Crystal; Case; Theory; Remark; Infrared intensity (per cell, field normal to the surface) [km/mol]
(101)-oriented alpha-cristobalite SiO₂ with 4.9 Q3 Si-OH surface sites per nm²; band of the torsion of CH3 bonded to C (one mode per cell) at the reacting site after the step O-HfCl3* + tBuOH → O-HfCl2(OtBu)* + HCl (earlier: HfCl4 binds at O-H and loses Cl as HCl), cell area 1.6 nm²; r²SCAN+rVV10; "not checked against measurements; the product may have lower forms"; 0.0